Calculated properties

crystal; case; method; remark; energy change from the stoichiometric interface (relative to F2 at 0 K, uncorrected) [eV per F added]
a shorted capacitor of polar (Pca21) Hf0.5Zr0.5O2 (001) between RuAl(110) electrodes; 8 cation planes thick, ordered alloy, CsCl-type RuAl strained to fit the film, abrupt single-domain model, polarization counted from cubic fluorite, with 1/2 F added for each outermost cation at its top interface, polarized away from the top interface; PBEsol on r2SCAN+rVV10 geometries; "not checked against measurements; includes any change in the interface's reconstruction"; -3.38